{"formula": "Hf2TiNbN", "sg": "No. 123", "xc": "PBEsol", "ΔE_f [eV per atom]": -0.77}
{"formula": "Ni2AuGa", "sg": "No. 123", "case": "under biaxial strain of +2.4% in the (001) plane", "xc": "PET-OMat-S (machine-learned potential)", "remark": "without LO-TO splitting", "highest-frequency Γ mode without LO–TO splitting [cm^-1]": 222}